First-principles data

formula; symmetry; system; theory; atomic volume [A^3/atom]
Cu2RbCsF6; I422; 2 GPa; PBE0; 15
CoGe2; C2/m; -; DFT-HSE06; 14